First-principles data

At the LAK on r2SCAN geometries level, an In atom (bonded to 5 O; 2.65 Å from the defect) at interstitial H (charge -1; as a hydroxyl; nearest metals Ga at 2.5 Å, In at 2.7 Å, In at 2.8 Å, In at 3.0 Å and Ga at 3.0 Å) in amorphous oxide with a metal composition of In:Ga:Zn = 2:3:1 (remark: such values missed their lab check, which had only other elements; a learned potential made the glass; it may ionize in a larger cell; metals trap two of the electrons, and in HSE06 such forms are almost never as stable as charge +1; the sign means little, as η is near 1) shows a quadrupole coupling C_Q of ¹¹⁵In of 195 MHz.
At the DFT-r2SCAN level, an In atom (bonded to 6 O; 2.79 Å from the defect) at an O vacancy holding two H (charge +2; as one H on metal and a hydroxyl; the missing O was bonded to 2 Ga and 1 Zn; nearest metals Ga at 1.6 Å, Zn at 2.7 Å, Ga at 2.8 Å, Ga at 2.8 Å and Ga at 3.1 Å) in amorphous oxide with a metal composition of In:Ga:Zn = 1:2:1 (remark: such values missed their lab check, which had only other elements; a learned potential made the glass) shows a quadrupole coupling C_Q of ¹¹⁵In of -204 MHz and a field-gradient asymmetry η of 0.10.
At the LAK on r2SCAN geometries level, an In atom (bonded to 5 O; to 6 O without the defect; 3.09 Å from the defect) at interstitial H (charge -1; as a hydroxyl; nearest metals Ga at 2.3 Å, Ga at 2.5 Å, In at 2.6 Å, In at 3.1 Å and In at 3.2 Å) in amorphous In-Ga-Zn oxide (In:Ga:Zn = 3:2:1) (remark: such values missed their lab check, which had only other elements; a learned potential made the glass; metals trap two of the electrons, and in HSE06 such forms are almost never as stable as charge +1; includes a lasting rearrangement of the glass) shows a quadrupole coupling C_Q of ¹¹⁵In of -345 MHz.
According to DFT-r2SCAN, an In atom (bonded to 5 O and 1 H; to 5 O without the defect; 2.09 Å from the defect) at an O vacancy with one H 2.6 Å away (charge -1; as H on metal; the missing O was bonded to 3 In; the metals nearest to the vacant site are In at 1.6 Å, In at 2.2 Å, In at 2.5 Å, In at 2.8 Å and Ga at 3.0 Å) in amorphous In-Ga oxide (In:Ga = 3:1) (remark: such values missed their lab check, which had only other elements; a learned potential made the glass; it may ionize in a larger cell; metals trap two of the electrons, and in HSE06 such forms are almost never as stable as charge +1) has a quadrupole coupling C_Q of ¹¹⁵In of 201 MHz and a field-gradient asymmetry η of 0.85.
At the HSE06 on r2SCAN geometries level, an In atom (bonded to 5 O; 3.67 Å from the defect) at an O vacancy holding one H (charge +1; as H on metal; the missing O was bonded to 1 In and 2 Ga; nearest metals Ga at 1.9 Å, Ga at 2.2 Å, In at 2.8 Å, In at 3.4 Å and In at 3.5 Å) in amorphous oxide with a metal composition of In:Ga:Zn = 3:1:1 (remark: such values missed their lab check, which had only other elements; a learned potential made the glass) shows a quadrupole coupling C_Q of ¹¹⁵In of 71 MHz.
According to HSE06 on r2SCAN geometries, an In atom (bonded to 5 O; to 6 O without the defect; 2.22 Å from the defect) at an O vacancy (charge +2; the missing O was bonded to 1 In and 2 Ga; nearest metals Ga at 2.0 Å, Ga at 2.1 Å, In at 2.2 Å, Ga at 3.3 Å and Ga at 3.5 Å) in amorphous oxide of In and Ga in the atomic ratio 1:2 (remark: such values missed their lab check, which had only other elements; a learned potential made the glass) has a quadrupole coupling C_Q of ¹¹⁵In of -220 MHz.
According to HSE06 on r2SCAN geometries, an In atom (bonded to 4 O and 1 H; to 5 O without the defect; 2.20 Å from the defect) at an O vacancy holding one H (charge +1; as H on metal; the missing O was bonded to 3 In; nearest metals In at 2.1 Å, In at 2.3 Å, In at 2.4 Å, Zn at 3.1 Å and In at 3.8 Å) in amorphous oxide of In and Zn in the atomic ratio 5:1 (remark: such values missed their lab check, which had only other elements; a learned potential made the glass; the sign means little, as η is near 1) has a quadrupole coupling C_Q of ¹¹⁵In of 282 MHz.
According to DFT-r2SCAN, an In atom (bonded to 6 O; to 5 O without the defect; 2.93 Å from the defect) at an O vacancy (charge +2; the missing O was bonded to 2 In, 1 Ga and 1 Zn; nearest metals In at 1.9 Å, Ga at 2.0 Å, In at 2.6 Å, In at 2.9 Å and Zn at 3.2 Å) in amorphous oxide with a metal composition of In:Ga:Zn = 3:1:2 (remark: such values missed their lab check, which had only other elements; a learned potential made the glass; includes a lasting rearrangement of the glass) has a quadrupole coupling C_Q of ¹¹⁵In of 205 MHz and a field-gradient asymmetry η of 0.43.
At the HSE06 on r2SCAN geometries level, an In atom (bonded to 6 O; 3.60 Å from the defect) at an O vacancy (charge 0; the missing O was bonded to 2 In and 1 Zn; nearest metals In at 1.5 Å, In at 1.9 Å, Zn at 2.1 Å, Zn at 3.6 Å and In at 3.6 Å) in amorphous oxide of In and Zn in the atomic ratio 2:1 (remark: such values missed their lab check, which had only other elements; a learned potential made the glass; includes a lasting rearrangement of the glass) shows a quadrupole coupling C_Q of ¹¹⁵In of 182 MHz.
According to LAK on r2SCAN geometries, an In atom (bonded to 5 O; to 6 O without the defect; 2.59 Å from the defect) at an O vacancy holding one H (charge +1; as H on metal; the missing O was bonded to 3 In and 1 Zn; nearest metals In at 2.0 Å, In at 2.1 Å, Zn at 2.5 Å, In at 2.6 Å and Zn at 3.2 Å) in amorphous oxide with a metal composition of In:Ga:Zn = 2:1:3 (remark: such values missed their lab check, which had only other elements; a learned potential made the glass) has a quadrupole coupling C_Q of ¹¹⁵In of -264 MHz.
According to LAK on r2SCAN geometries, an In atom (bonded to 6 O at 2.11 to 2.27 Å) in amorphous In2O3 (defect-free, quenched sample 5) (remark: such values missed their lab check, which had only other elements; a learned potential made the glass) has a quadrupole coupling C_Q of ¹¹⁵In of -140 MHz.
At the LAK on r2SCAN geometries level, an In atom (bonded to 5 O at 2.08 to 2.28 Å) in amorphous oxide with a metal composition of In:Ga:Zn = 5:1:3 (pristine structure from quench run 5) (remark: such values missed their lab check, which had only other elements; a learned potential made the glass; the sign means little, as η is near 1) shows a quadrupole coupling C_Q of ¹¹⁵In of -124 MHz.
At the LAK on r2SCAN geometries level, an In atom (neighbours O at 2.05, 2.13, 2.22, 2.23, 2.28 and 2.44 Å; nearest metal In at 3.20 Å; 2.62 Å from the defect) at interstitial H (charge +1; as a hydroxyl; nearest metals Zn at 2.4 Å, In at 2.5 Å, Zn at 2.5 Å, In at 2.6 Å and Zn at 3.0 Å) in amorphous In-Zn oxide (In:Zn = 1:3) (remark: such values missed their lab check, which had only other elements; a learned potential made the glass) shows a quadrupole coupling C_Q of ¹¹⁵In of 269 MHz and a field-gradient asymmetry η of 0.69.
According to LAK on r2SCAN geometries, an In atom (bonded to 5 O and 1 H; to 6 O without the defect; 1.95 Å from the defect) at an O vacancy holding two H (charge 0; as two H on metals; the missing O was bonded to 4 In; nearest metals In at 2.2 Å, In at 2.2 Å, In at 2.3 Å, In at 2.4 Å and Ga at 3.7 Å) in amorphous In-Ga oxide (In:Ga = 2:1) (remark: such values missed their lab check, which had only other elements; a learned potential made the glass) has a quadrupole coupling C_Q of ¹¹⁵In of 227 MHz.
According to HSE06 on r2SCAN geometries, an In atom (bonded to 6 O; to 5 O without the defect; 3.84 Å from the defect) at an O vacancy (charge 0; the missing O was bonded to 1 In, 1 Ga and 1 Zn; nearest metals Ga at 1.5 Å, In at 1.8 Å, Zn at 2.5 Å, Ga at 3.3 Å and Ga at 3.5 Å) in amorphous oxide with a metal composition of In:Ga:Zn = 1:4:1 (remark: such values missed their lab check, which had only other elements; a learned potential made the glass) has a quadrupole coupling C_Q of ¹¹⁵In of 198 MHz.
At the LAK on r2SCAN geometries level, an In atom (bonded to 6 O; 3.74 Å from the defect) at an O vacancy holding two H (charge 0; as two H on metals; the missing O was bonded to 1 In and 2 Ga; nearest metals Ga at 2.0 Å, In at 2.0 Å, Ga at 2.4 Å, Ga at 3.0 Å and Ga at 3.2 Å) in amorphous In-Ga oxide (In:Ga = 1:5) (remark: such values missed their lab check, which had only other elements; a learned potential made the glass; the sign means little, as η is near 1) shows a quadrupole coupling C_Q of ¹¹⁵In of 223 MHz.
According to LAK on r2SCAN geometries, an In atom (bonded to 4 O and 1 H; to 5 O without the defect; 1.86 Å from the defect) at an O vacancy with one H 2.9 Å away (charge -1; as H on metal; the missing O was bonded to 1 In and 3 Zn; the metals nearest to the vacant site are Zn at 1.5 Å, Zn at 1.6 Å, Zn at 1.9 Å, In at 2.7 Å and In at 2.9 Å) in amorphous In-Zn oxide (In:Zn = 1:2) (remark: such values missed their lab check, which had only other elements; a learned potential made the glass; metals trap two of the electrons, and in HSE06 such forms are almost never as stable as charge +1) has a quadrupole coupling C_Q of ¹¹⁵In of 228 MHz.
At the LAK on r2SCAN geometries level, an In atom (bonded to 6 O at 2.10 to 2.24 Å) in amorphous In-Ga-Zn oxide (In:Ga:Zn = 10:1:1) (defect-free, quenched sample 7) (remark: such values missed their lab check, which had only other elements; a learned potential made the glass) shows a quadrupole coupling C_Q of ¹¹⁵In of 224 MHz.
At the LAK on r2SCAN geometries level, an In atom (bonded to 5 O; 3.24 Å from the defect) at an O vacancy with one H 2.1 Å away (charge -1; as H on metal; the missing O was bonded to 1 Ga and 3 Zn; the metals nearest to the vacant site are Ga at 1.7 Å, Zn at 1.8 Å, Zn at 2.0 Å, Zn at 2.6 Å and Zn at 2.7 Å) in melt-quenched amorphous InGaZnO₄ (quench rate 270 K/ps) (remark: such values missed their lab check, which had only other elements; a learned potential made the glass; it may ionize in a larger cell; metals trap two of the electrons, and in HSE06 such forms are almost never as stable as charge +1; includes a lasting rearrangement of the glass) shows a quadrupole coupling C_Q of ¹¹⁵In of -140 MHz.
According to HSE06 on r2SCAN geometries, an In atom (bonded to 5 O; 3.11 Å from the defect) at an O vacancy holding two H (charge 0; as two H on metals; the missing O was bonded to 3 In; nearest metals In at 1.9 Å, In at 2.1 Å, In at 2.3 Å, In at 3.1 Å and Ga at 3.4 Å) in amorphous In-Ga-Zn oxide (In:Ga:Zn = 2:1:1) (remark: such values missed their lab check, which had only other elements; a learned potential made the glass) has a quadrupole coupling C_Q of ¹¹⁵In of 86 MHz.
At the LAK on r2SCAN geometries level, an In atom (bonded to 5 O; 2.91 Å from the defect) at an O vacancy holding two H (charge 0; as two H on metals; the missing O was bonded to 3 In; nearest metals In at 2.1 Å, In at 2.2 Å, In at 2.2 Å, In at 3.0 Å and In at 3.4 Å) in amorphous In-Ga-Zn oxide (In:Ga:Zn = 4:1:1) (remark: such values missed their lab check, which had only other elements; a learned potential made the glass; the sign means little, as η is near 1) shows a quadrupole coupling C_Q of ¹¹⁵In of 163 MHz.
At the LAK on r2SCAN geometries level, an In atom (bonded to 4 O at 2.03 to 2.20 Å) in amorphous oxide of In and Ga in the atomic ratio 1:1 (pristine structure from quench run 6) (remark: such values missed their lab check, which had only other elements; a learned potential made the glass; the sign means little, as η is near 1) shows a quadrupole coupling C_Q of ¹¹⁵In of 198 MHz.
At the LAK on r2SCAN geometries level, an In atom (neighbours O at 2.07, 2.17, 2.40, 2.42 and 2.55 Å; H at 1.73 Å; nearest metal Zn at 3.21 Å; 1.73 Å from the defect) at an O vacancy holding two H (charge 0; as two H on metals; the missing O was bonded to 2 In and 2 Zn; nearest metals Zn at 1.8 Å, In at 2.2 Å, In at 2.4 Å, Zn at 2.6 Å and Ga at 3.3 Å) in amorphous oxide with a metal composition of In:Ga:Zn = 1:1:2 (remark: such values missed their lab check, which had only other elements; a learned potential made the glass) shows a quadrupole coupling C_Q of ¹¹⁵In of -503 MHz and a field-gradient asymmetry η of 0.46.
At the HSE06 on r2SCAN geometries level, an In atom (neighbours O at 2.06, 2.07, 2.16, 2.23 and 2.31 Å; nearest metal Zn at 3.20 Å; 3.67 Å from the defect) at an O vacancy (charge +2; the missing O was bonded to 2 In and 2 Zn; nearest metals Zn at 2.1 Å, Zn at 2.2 Å, In at 2.3 Å, In at 2.8 Å and In at 3.3 Å) in amorphous In-Zn oxide (In:Zn = 1:1) (remark: such values missed their lab check, which had only other elements; a learned potential made the glass) shows a quadrupole coupling C_Q of ¹¹⁵In of 255 MHz and a field-gradient asymmetry η of 0.59.